{"compound": "orthorhombic K2PdS2", "space_group": "No. 36", "system": "(0 1 0) face, 22.9 Å film", "method": "r²SCAN+SOC", "E_vac − E_VBM [eV]": 3.19}
{"compound": "tin sesquioxide", "system": "atomically thin sheet", "method": "WC", "E_vac − E_VBM [eV]": 5.35}
{"compound": "monoclinic ordered In0.5Ga0.5S", "space_group": "No. 11", "system": "(0 1 0) face, 11.0 Å film", "method": "LDA", "E_vac − E_VBM [eV]": 5.02}
{"compound": "orthorhombic Fr2Ni3S4", "space_group": "No. 69", "system": "(1 1 0) face, 5.1 Å film", "method": "HISS", "E_vac − E_VBM [eV]": 3.64}
{"compound": "orthorhombic CaMgGe", "space_group": "No. 62", "system": "(1 0 0) face, 14.8 Å film", "method": "HSE06", "E_vac − E_VBM [eV]": 2.22}
{"compound": "BaHAt", "space_group": "P4/nmm", "system": "(100) surface, 7.1 Å film", "method": "HSE06", "E_vac − E_VBM [eV]": 5.19}
{"compound": "orthorhombic FrPbBi", "space_group": "No. 44", "system": "(1 0 0) face, 10.3 Å film", "method": "HSE12", "E_vac − E_VBM [eV]": 3.54}
{"compound": "rhombohedral MgZn4S4Te", "space_group": "No. 160", "system": "(11-20) face, 3.9 Å film", "method": "PBEsol", "E_vac − E_VBM [eV]": 5.98}
{"compound": "tetragonal ordered CdSe0.8Te0.2", "space_group": "No. 82", "system": "(1 0 0) face, 14.6 Å film", "method": "HSE06", "E_vac − E_VBM [eV]": 6.05}
{"compound": "monoclinic CdZn2Se3", "space_group": "No. 9", "system": "(0 1 0) face, 6.1 Å film", "method": "r²SCAN", "E_vac − E_VBM [eV]": 5.82}
{"compound": "monoclinic Sr2AlGeAs", "space_group": "No. 11", "system": "(0 1 0) face, 12.8 Å film", "method": "r²SCAN", "E_vac − E_VBM [eV]": 3.32}
{"compound": "BaAgBiS3", "space_group": "P21/m", "system": "(010) surface, 8.2 Å film", "method": "PBEsol", "E_vac − E_VBM [eV]": 4.81}
{"compound": "tetragonal K2TlVSe4", "space_group": "No. 121", "system": "(0 0 1) face, 15.3 Å film", "method": "r²SCAN", "E_vac − E_VBM [eV]": 5.60}
{"compound": "monoclinic LiScSi2O6", "space_group": "No. 15", "system": "(0 0 1) face, 7.5 Å film", "method": "PBEsol", "E_vac − E_VBM [eV]": 5.94}
{"compound": "monoclinic Ba4SbBr5", "space_group": "No. 12", "system": "(1 1 0) face, 9.5 Å film", "method": "r²SCAN", "E_vac − E_VBM [eV]": 4.05}
{"compound": "tetragonal Zn2OS", "space_group": "No. 122", "system": "(1 1 0) face, 7.0 Å film", "method": "HSE06", "E_vac − E_VBM [eV]": 6.69}
{"compound": "tetragonal ordered Sr0.8Ca0.2S", "space_group": "No. 139", "system": "(1 0 0) face, 8.4 Å film", "method": "r²SCAN", "E_vac − E_VBM [eV]": 4.38}
{"compound": "tetragonal BaMg2Bi2", "space_group": "No. 139", "system": "(1 0 1) face, 17.6 Å film", "method": "r²SCAN", "E_vac − E_VBM [eV]": 4.50}
{"compound": "trigonal PbAl2ZrO6", "space_group": "No. 164", "system": "(11-20) face, 3.4 Å film", "method": "HSE06", "E_vac − E_VBM [eV]": 5.71}
{"compound": "RbNa2SbO4", "space_group": "I-42m", "system": "(100) surface, 8.9 Å film", "method": "MS-PBEl", "E_vac − E_VBM [eV]": 6.15}
{"compound": "orthorhombic CsK2Cl3", "space_group": "No. 71", "system": "(0 1 0) face, 13.1 Å film", "method": "optPBE-vdW", "E_vac − E_VBM [eV]": 6.14}
{"compound": "rhombohedral CdZn2S3", "space_group": "No. 160", "system": "(11-20) face, 3.9 Å film", "method": "BLYP", "E_vac − E_VBM [eV]": 5.71}
{"compound": "monoclinic ordered Cd0.5Hg0.5Te", "space_group": "No. 14", "system": "atomically thin sheet, 1 layer", "method": "HSE06+D3(BJ)", "E_vac − E_VBM [eV]": 5.87}
{"compound": "tetragonal silicon diselenide", "space_group": "No. 115", "system": "atomically thin sheet, 1 layer", "method": "rSCAN", "E_vac − E_VBM [eV]": 5.12}